Simulation summary

| crystal | theory | remark | result |
|---|---|---|---|
| V(110)/ML α-In2Se3 (octahedral In down) contact | r2SCAN+rVV10 with HSE06 band edges | the sheet didn't stay whole; this method failed a lab check: a barrier's change between two contacts, against spectra | electron injection barrier 0.269 eV; hole injection barrier 1.27 eV |
| tetragonal Ni2B(110)/cubic PbS(111) stack | r2SCAN+rVV10 | - | shortest nearest-neighbor distance across the interface 2.13 Å; dipole-induced potential shift at the interface 1.34 eV |
| cubic SiC2N4(100)/cubic CaO(100) | r2SCAN+rVV10 with HSE06 band edges | - | valence band offset (film relative to the substrate) 0.483 eV; conduction band offset (film relative to the substrate) 0.734 eV |
| cubic TmAu(110)/bct In(110) stack, fit 4 | r2SCAN+rVV10 | - | work of separation 1.64 J m⁻²; shortest nearest-neighbor distance across the interface 2.81 Å; work function of the film minus that of the substrate -0.515 eV |